DFT results

We ran r2SCAN on monoclinic LaRuSi2 (space group P21/m) and found that its V/N is 19.1 A^3/atom.

We ran r²SCAN+U on CaVO2 (space group I41/amd) and found that its V/N is 11.8 A^3/atom.

We ran r²SCAN+rVV10 on monoclinic AsIn3Te3 (space group Cm) and found that its V/N is 33.5 A^3/atom.

When orthorhombic FeGe8Y4 (space group Pmm2) is calculated with r2SCAN, the V/N is 20.5 A^3/atom.